First-principles data

Crystal & Space group & System & Functional & Result \\
\hline
trigonal BaSi$_2$ & P$\bar{3}$m1 & sodium atom occupying a barium lattice site (Na$_{\mathrm{Ba}}$), Na doping level: 16.7% & r2SCAN meta-GGA & lattice constant a 4.010 Å; lattice constant c 5.420 Å; mean distance from the doped site to its 6 nearest neighbours 3.255 Å; change in volume per atom -1.559 % \\
YSc$_2$N$_3$ & Cmcm & - & r2SCAN meta-GGA & lattice constant a 11.45 Å; lattice constant b 6.577 Å; lattice constant c 4.665 Å \\
Pt2Al3 & P-3m1 & Bi substituting for Pt, 1 in 12 & r2SCAN meta-GGA & lattice constant a 4.269 Å; lattice constant c 5.249 Å; mean distance from the doped site to its 11 nearest neighbours 2.975 Å; change in volume per atom 3.976 % \\
AgC$_4$N$_3$ & #46 & Be at the Ag position, on 1 of 4 sublattice sites & r²SCAN+D3(BJ) & lattice constant a 7.572 Å; lattice constant c 5.912 Å; mean distance from the doped site to its 3 nearest neighbours 1.604 Å; change in volume per atom -3.772 % \\
ScTa$_3$Ru$_4$ & P4/mmm & - & r2SCAN meta-GGA & lattice constant a 4.463 Å; lattice constant c 6.322 Å; density 13.08 g/cm³; mean distance to the nearest neighbour 2.732 Å; mean distance from Ta to its 8 nearest neighbours 2.733 Å \\
Sr$_2$AuAl$_7$ & P4mm & gallium atom occupying an aluminum lattice site (Ga$_{\mathrm{Al}}$) (site 1 of 5), substituted fraction x = 1/28 & r2SCAN meta-GGA & lattice constant a 4.347 Å; lattice constant c 11.45 Å; mean distance from the doped site to its 5 nearest neighbours 2.675 Å; change in volume per atom -0.224 % \\
LaNi$_6$Ge$_4$ & P$\bar{6}$m2 & - & r2SCAN meta-GGA & lattice constant a 6.786 Å; lattice constant c 3.858 Å \\
MgZn$_2$S$_2$Se & P3m1 & - & r2SCAN meta-GGA & lattice constant a 3.931 Å; lattice constant c 19.41 Å \\
V$_5$Se$_4$ & I4/m & gold atom occupying a vanadium lattice site (Au$_{\mathrm{V}}$) (12-fold site), substituted fraction x = 1/15 & r2SCAN meta-GGA & lattice constant a 9.390 Å; lattice constant c 3.290 Å; mean distance from the doped site to its 12 nearest neighbours 2.748 Å; change in volume per atom 1.120 % \\
LuAlF$_6$ & Fm$\bar{3}$m & - & HSE06 hybrid DFT & lattice constant a 7.900 Å; density 4.256 g/cm³; mean distance to the nearest neighbour 1.849 Å; mean distance from F to its nearest neighbour 1.807 Å \\
Sc$_2$Pd$_2$Ag & P4/mbm & iron atom occupying a palladium lattice site (Fe$_{\mathrm{Pd}}$), substituted fraction x = 1/12 & r2SCAN meta-GGA & lattice constant a 7.370 Å; lattice constant c 3.345 Å; mean distance from the doped site to its 9 nearest neighbours 2.669 Å; change in volume per atom -1.277 % \\
Ba2In3Bi2 & C2/m & - & DFT (PBEsol) & lattice constant a 12.00 Å; lattice constant b 5.276 Å; lattice constant c 7.550 Å; density 7.500 g/cm³; mean distance to the nearest neighbour 3.173 Å; β of the conventional cell 106.1 ° \\
B-V$_2$O$_5$ & C2/c & rhodium atom occupying a vanadium lattice site (Rh$_{\mathrm{V}}$), Rh doping level: 25% & r2SCAN meta-GGA & lattice constant a 12.19 Å; lattice constant b 4.644 Å; mean distance from the doped site to its 3 nearest neighbours 1.912 Å; change in volume per atom 1.296 % \\
Mg$_4$Pt$_5$Al & P4/mmm & indium atom occupying an aluminum lattice site (In$_{\mathrm{Al}}$), substituted fraction x = 1/4 & r2SCAN meta-GGA & lattice constant a 2.966 Å; lattice constant c 17.56 Å; mean distance from the doped site to its 12 nearest neighbours 2.795 Å; change in volume per atom 1.201 % \\
Zn$_2$Pt$_3$Si & R$\bar{3}$m & - & DFT (PBEsol) & lattice constant a 5.390 Å; lattice constant c 10.88 Å; density 13.55 g/cm³; mean distance to the nearest neighbour 2.476 Å; mean distance from Zn to its 16 nearest neighbours 3.015 Å \\
Tm$_2$Ni$_2$Al & Immm & - & DFT (PBEsol) & lattice constant a 4.066 Å; lattice constant b 5.265 Å; lattice constant c 8.316 Å; density 8.996 g/cm³; mean distance to the nearest neighbour 2.617 Å; shortest distance between two atoms 2.464 Å \\